Simulation summary

| compound | space group | theory | result |
|---|---|---|---|
| AgMg2WO6 | P1 | DFT (r2SCAN) | energy above the convex hull 96 meV/atom; cohesive energy 5.25 eV atom⁻¹; D_calc 6.37 g/cm^3; spin-orbit-corrected formation energy per atom -2.117 eV atom⁻¹ |
| LaPdAgSi2 | I-4m2 | DFT (r2SCAN) | average imaginary part of the interband relative permittivity (800–2500 nm) 19 |
| LaV3O9 | C2221 | DFT (r2SCAN) | linear pressure coefficient of E_g 6.5 meV/GPa; theoretical band gap volume deformation potential -0.24 eV; theoretical direct band gap deformation potential ∂E_g,dir/∂ln V -0.49 eV; bulk modulus B 36.7 GPa |
| La2Fe2Al | Cmmm | DFT (r2SCAN) | largest sphere-integrated spin magnetic moment 2.55 μB |